- TaF5 on Al-terminated Al3Ta(110) with 17.2 preadsorbed Al atoms per nm², lateral cell area: 1.4 nm²: rev-vdW-DF2 shortest bond from adsorbate Ta to surface Al 2.89 Å, shortest bond from adsorbate F to surface Al 1.82 Å, longest Ta-F bond length within the adsorbate 2.13 Å